- p(2×2) asymmetric-dimer reconstruction of clean Si(100), surface Si atom (bonded to 3 Si, and to Hf of the adsorbate; 0.1 Å below the adsorbate-free surface's top heavy atom; one of 2 alike) beside intact adsorbed Hf(NEtMe)4, coverage 0.42 per nm²: r2SCAN ΔSCF on r2SCAN+rVV10 geometries (remark: its lab check passed, but had no case like this) Si 2p3/2 binding energy (referenced to the vacuum level of the adsorbate-free surface, calibrated to one measured line) 103.42 eV, ΔEB(Si 2p3/2) relative to the substrate line -0.82 eV, Si 2p3/2 initial-state shift vs. the substrate line -0.81 eV, screening component of the substrate-referenced silicon 2p3/2 binding-energy shift -0.01 eV
- bare β-Si3N4(10-10), surface Si atom (bonded to 3 N, and to O of the adsorbate; 0.2 Å above the adsorbate-free surface's top heavy atom) beside intact adsorbed H2O, coverage 0.76 per nm²: HSE06 ΔSCF on r2SCAN+rVV10 geometries (remark: its lab check passed, but had no case like this) Si 2p3/2 binding energy (referenced to the vacuum level of the adsorbate-free surface, calibrated to one measured line) 108.66 eV, ΔEB(Si 2p3/2) relative to the substrate line 1.22 eV
- clean m-HfO2(001), Si atom (bonded to N and 3 C; Si-N 1.72 Å, Si-C 1.85 to 1.93 Å) of intact adsorbed SiMe3(NHSiMe3), coverage 0.95 per nm²: r2SCAN ΔSCF on r2SCAN+rVV10 geometries (remark: its lab check passed, but had no case like this; the surface is metastable, as it has a lower form; at best metastable, as a reacted form is lower; a bond of the surface opens) Si 2p3/2 binding energy (referenced to the vacuum level of the adsorbate-free surface, calibrated to one measured line) 106.27 eV
- clean (100)-oriented TiN surface, Si atom (bonded to Ti of the surface) of intact adsorbed SiI4, coverage 0.86 per nm²: RPBE ΔSCF on r2SCAN+rVV10 geometries (remark: its lab check passed, but had no case like this; partly dissociated, with a bond stretched by over 18%; at best metastable, as a reacted form is lower) EB(Si 2p3/2) (EF = 0, calibrated to one experimental line) 99.50 eV